When Cr3Te4 (space group R-3, #148) (in the Cr3Se4 lattice) is calculated with PBEsol+DMFT, the computed bandgap is 0.00 eV.